{"formula": "YNiZnSi2", "sg": "I-4m2", "xc": "DFT-r2SCAN", "DOS within ~0.4 eV of E_F [states/eV per atom]": 0.234}
{"formula": "CoTeBr", "sg": "Cm", "case": "neutral Br vacancy, 36-atom cell", "xc": "rVV10", "remark": "doubtful: it relaxed to a cell whose proportions differ from the given one's by over 8%", "M_tot per cell [Bohr magnetons]": 1, "largest atomic spin magnetic moment [Bohr magnetons]": 0.335}